r2SCAN run on Ca3Gd4O9 (R3), Ca and Gd on each other's sites, charge: 0 (remark: Another defect let the crystal relax to a form that is 2 meV per atom lower, so the crystal is unstable at 0 K, and these numbers are for the undistorted form) finished: E_f (close antisite pair) = 0.05 eV
r²SCAN+rVV10 run on rock-salt ScBi (Fm-3m), Bi and Sc on each other's sites, charge: 0 finished: E_f (close antisite pair) = 6.90 eV
r2SCAN run on In3AlN4 (Cm), Al and In on each other's sites, charge: 0 finished: E_f (close antisite pair) = -0.70 eV
r2SCAN run on Y3SnC (Pm-3m), Sn and Y on each other's sites, charge: 0 finished: E_f (close antisite pair) = 6.02 eV